Simulation summary

| Formula | Space group | Theory | Computed onset above band gap [eV] | Onset of direct absorption at 10 per μm [eV] | Direct absorption at 589 nm [per μm] | Efficiency of an ideal solar cell 0.5 μm thick by direct absorption [%] |
|---|---|---|---|---|---|---|
| Ge3S2Cl2 | C2/m | r²SCAN+rVV10 shifted to the HSE06 gap | 0.69 | 2.54 | 0.48 | 12.2 |
| monoclinic yttrium manganese chromium oxide (Y₂MnCrO₆) | P2₁/c, No. 14 | r²SCAN+U shifted to the HSE06 gap | 0.23 | 3.51 | 0.00 | 6.4 |
| tetragonal lanthanum thorium tantalum nitride (LaThTaN₄) | I4mm, No. 107 | r²SCAN shifted to the HSE06 gap | 0.18 | 2.65 | 6.9 | 26.5 |
| monoclinic strontium manganese tantalum oxide (Sr₂MnTaO₆) | P2₁/c, No. 14 | r²SCAN+U shifted to the HSE06 gap | 0.44 | 4.51 | 0.00 | 4.7 |